With RPBE ΔSCF on r2SCAN+rVV10 geometries, we obtain for an N atom (bonded to O, and to Ti of the surface) of intact adsorbed NO on clean (100)-oriented TiN surface (adsorption density 0.86 nm⁻²) (remark: its lab check passed, but had no case like this) a N 1s BE (vs. EF, one-point calibration to experiment) of 397.09 eV and a nitrogen 1s core-electron binding energy shift (ΔCEBE) from the same level in the substrate of -0.13 eV. Calculations on a surface N atom (bonded to 3 Al, and to Al of the adsorbate; level with the adsorbate-free surface's top heavy atom; one of 2 alike) beside reacted AlCl3 (split into AlCl2 (on Al and N) and Cl (on Al)) on clean (101̄0)-oriented AlN surface (adsorption density 1.08 nm⁻²) with HSE06 ΔSCF on r2SCAN+rVV10 geometries (remark: its lab check passed, but had no case like this; other products may be lower) yield a binding energy Eb of the nitrogen 1s level with respect to the vacuum level of the surface without adsorbates (calibrated to one measured line) of 401.50 eV and a nitrogen 1s core-electron binding energy shift (ΔCEBE) from the same level in the substrate of 0.38 eV. With PBEsol ΔSCF on r2SCAN+rVV10 geometries, we obtain for a surface N atom (bonded to 2 H and Si, and to Ga of the adsorbate; 0.8 Å below the adsorbate-free surface's top heavy atom) beside intact adsorbed GaEt3 on non-crystalline Si₃N₄ functionalized with NH₂ at 4.3 groups/nm² and NH at 4.3 groups/nm² (adsorption density 0.86 nm⁻²) (remark: its lab check passed, but had no case like this; one small patch, and a learned potential made the glass; the surface is metastable, as it has a lower form) a binding energy Eb of the nitrogen 1s level with respect to the vacuum level of the surface without adsorbates (calibrated to one measured line) of 402.89 eV and a nitrogen 1s core-electron binding energy shift (ΔCEBE) from the same level in the substrate of 1.73 eV. With HSE06 ΔSCF on r2SCAN+rVV10 geometries, we obtain for an N atom (in C6H16HfN2; bonded to 2 C and Hf; one of 2 alike) of the adsorbed product of the step O-Hf(NEtMe)3* + H → O-Hf(NEtMe)2* + HNEtMe (earlier: Hf(NEtMe)4 binds at O-H and loses NEtMe as HNEtMe) on α-cristobalite SiO₂(101) with 4.9 Q³ silanols/nm² (adsorption density 0.61 nm⁻²) (remark: its lab check passed, but had no case like this; the product may have lower forms) a binding energy Eb of the nitrogen 1s level with respect to the vacuum level of the surface without adsorbates (calibrated to one measured line) of 402.87 eV. Calculations on an N atom (bonded to 6 Ti at 2.11 to 2.16 Å; 4.2 Å into the electrode from the electrode's outer plane against the amorphous HfO2) in a stack of HfO₂/SiO₂ (both amorphous) between (001)-oriented TiN electrodes with O added at an areal density of 1.7 nm⁻² with LAK ΔSCF on r2SCAN geometries (remark: atoms' shifts narrowly missed their lab check; one small model of the interface) yield a N 1s BE (vs. EF, calibrated to one measured line) of 397.12 eV and a ΔBE (N 1s, vs. electrode-interior mean) of 0.00 eV. Calculations on a surface N atom (bonded to H and 2 Hf, and to Si of the adsorbate; level with the adsorbate-free surface's top heavy atom) beside the adsorbed product of the step N-H* + SiMe3(NMe2) → N-SiMe3* + HNMe2 on aminated m-HfO₂(001) with 3.8 bridging NH₂/nm² and 3.8 bridging OH/nm² (adsorption density 0.95 nm⁻²) with HSE06 ΔSCF on r2SCAN+rVV10 geometries (remark: its lab check passed, but had no case like this; the surface is metastable, as it has a lower form; the product may have lower forms) yield a binding energy Eb of the nitrogen 1s level with respect to the vacuum level of the surface without adsorbates (calibrated to one measured line) of 401.37 eV. Calculations on an N atom (bonded to H and 2 Si, and to Ta of the surface) of intact adsorbed SiMe3(NHSiMe3) on bare, distorted (100) surface of cubic TaN (adsorption density 0.65 nm⁻²) with r2SCAN ΔSCF on r2SCAN+rVV10 geometries (remark: its lab check passed, but had no case like this; the thin slab distorts; the surface is metastable, as it has a lower form; the slab is probably too thin, so it may be 0.4 eV off; at best metastable, as a reacted form is lower; the hole is probably overscreened in this small cell) yield a N 1s BE (vs. EF, one-point calibration to experiment) of 399.79 eV, a nitrogen 1s core-electron binding energy shift (ΔCEBE) from the same level in the substrate of 1.37 eV and a final-state contribution to the N 1s core-level shift relative to the substrate peak of 1.44 eV. Calculations on an N atom (bonded to 2 H and N) of gaseous tert-butylhydrazine (tBuNHNH2) (isolated molecule) with r2SCAN ΔSCF on r2SCAN+rVV10 geometries yield an EB(N 1s) (E_vac = 0, calibrated to one experimental line) of 405.42 eV, a N 1s XPS peak shift in binding energy, referenced to N with 3 bonded H neighbours in NH₃ vapour of -0.10 eV, an initial-state part of BE(N 1s) − BE(1s of N bonded to 3 H in NH₃ gas) of 0.74 eV and a final-state contribution to the N 1s core-level shift relative to N bonded to 3 H in gas-phase NH₃ of -0.84 eV.